{"formula": "a-Al2O3 with a surface OH coverage of 7.2 per nm²", "case": "reaction HexSH → C6H13S* + H* (by S-H scission; HexSH = hexanethiol), cell footprint 1.11 nm²", "xc": "optB88-vdW//r2SCAN+rVV10", "remark": "r2SCAN+rVV10 missed its lab check on barriers; crowded by its periodic images; one patch of a glass that a learned potential made; the slab has a lower form", "activation barrier (from the adsorbed state) [eV]": 0.84}
{"formula": "alpha-cristobalite SiO2 (101) surface, single silanol coverage 4.9 /nm²", "case": "reaction O-SiH3* + N2H4 → O-SiH2(NHNH2)* + H2 (co-reactant's ligand exchange; following O-H* + SiH3(NiPr2) → O-SiH3* + HNiPr2; the grafted Si is bonded to one O of the surface), cell cross-section 1.63 nm² parallel to the surface", "xc": "r2SCAN+rVV10", "remark": "this method missed its lab check on barriers; a higher saddle may lie on the way", "activation barrier (from the adsorbed state) [eV]": 1.37, "transition-state energy (relative to the separated reactants) [eV]": 0.40, "reverse barrier (from the adsorbed products) [eV]": 1.39}
{"formula": "buckled-dimer p(2×2) phase of the clean (100) face of silicon", "case": "reaction PH2(tBu) → PH(tBu)* + H* (PH2(tBu) = (tert-butyl)phosphine), cell footprint 1.18 nm²", "xc": "optB88-vdW//r2SCAN+rVV10", "remark": "r2SCAN+rVV10 missed its lab check on barriers; a lower path may exist", "activation barrier (from the adsorbed state) [eV]": 0.53, "transition-state energy (relative to the separated reactants) [eV]": -1.16}
{"formula": "bare surface of noncrystalline InGaZnO4", "case": "etch step CH2F2(g) → CH2F (on 1 O) + F (on 2 Zn) (CH2F2 breaking its C-F bond), computational cell spanning 1.16 nm² in the surface plane", "xc": "HSE06-D3(BJ)//r2SCAN+rVV10", "remark": "not checked against measurements; one patch of a glass that a learned potential made", "activation barrier (from the adsorbed state) [eV]": 1.63, "transition-state energy (relative to the separated reactants) [eV]": 0.90, "reverse barrier [eV]": 2.56}
{"formula": "β-Si3N4(0001) slab capped with 6.0 NH2/nm² and 6.0 NH/nm²", "case": "etch step (*N)2(*NH)Si(OCH3) + HF(g) + H2O(g) → (*N)2SiF(OCH3)···*NH2 + H2O(g) (HF adding across the Si-N back bond (to *NH), with H2O as the proton's relay), computational cell spanning 1.50 nm² in the surface plane", "xc": "RPBE//r2SCAN+rVV10", "remark": "r2SCAN+rVV10 missed its lab check on barriers", "activation barrier (from the adsorbed state) [eV]": 1.37, "transition-state energy (relative to the separated reactants) [eV]": 0.74, "reverse barrier (from an intermediate) [eV]": 0.41, "overall barrier (largest rise from any state to a later one, desorption included) [eV]": 1.41}
{"formula": "bare Ru(0001)", "case": "reaction Et2S → C4H9S* + H* (by C-H scission; Et2S = diethyl sulfide), 1.01 nm² cell", "xc": "rev-vdW-DF2//r2SCAN+rVV10", "remark": "r2SCAN+rVV10 missed its lab check on barriers", "activation barrier (from the adsorbed state) [eV]": 0.52, "transition-state energy (relative to the separated reactants) [eV]": -1.60}
{"formula": "hydrogen-passivated Si0.5Ge0.5(100)-2×1 surface with a single H bonded to every dimer atom", "case": "etch step (*GeH)(*Si)2SiH + H2O(g) → (*Si)2SiH(OH) + *GeH2 (H2O breaking the Si-Ge dimer bond), central Si, starting bonds to H/Si/Si/Ge = 1.49/2.35/2.36/2.46 Å, dissociation of the 2.46 Å bond, 1.22 nm² per cell", "xc": "r2SCAN+rVV10", "remark": "this method missed its lab check on barriers; one random arrangement of the alloy", "activation barrier (from the adsorbed state) [eV]": 1.14, "transition-state energy (relative to the separated reactants) [eV]": 0.93, "reverse barrier [eV]": 1.66, "overall barrier (largest rise from any state to a later one) [eV]": 1.14}
{"formula": "Cu2O(100) with 5.6 bridging OH per nm² (a model of copper's native oxide)", "case": "reaction BuSH → SBu* + H* (by S-H scission; BuSH = butanethiol), 1.43 nm² cell", "xc": "rev-vdW-DF2//r2SCAN+rVV10", "remark": "r2SCAN+rVV10 missed its lab check on barriers", "activation barrier (from the adsorbed state) [eV]": 0.64, "transition-state energy (relative to the separated reactants) [eV]": -0.03}
{"formula": "AlN(10-10), with one NH2 on each top Al and one H on each top N", "case": "reaction N-AlMe(OiPr)* + H → N-Al(OiPr)* + CH4 (ligand's removal by a hydrogen atom; following N-H* + AlMe2(OiPr) → N-AlMe(OiPr)* + CH4; the grafted Al is bonded to one N and one NH2 of the surface), 0.93 nm² cell", "xc": "HSE06-D3(BJ)//r2SCAN+rVV10", "remark": "not checked against measurements", "activation barrier (from the adsorbed state) [eV]": 0.94, "transition-state energy (relative to the separated reactants) [eV]": 0.82, "reverse barrier (from the adsorbed products) [eV]": 2.14}
{"formula": "otherwise clean Ge(001)-2×1", "case": "reaction Cl* + H* → HCl(g) (recombinative desorption) at neighbouring atoms of two dimers in one row (Ge-Cl and Ge-H), 2.56 nm² cell", "xc": "HSE06-D3(BJ)//r2SCAN+rVV10", "remark": "r2SCAN+rVV10 missed its lab check on barriers", "activation barrier [eV]": 1.38, "reverse barrier (from the adsorbed products) [eV]": 0.06, "overall barrier (largest rise from any state to a later one, desorption included) [eV]": 1.71}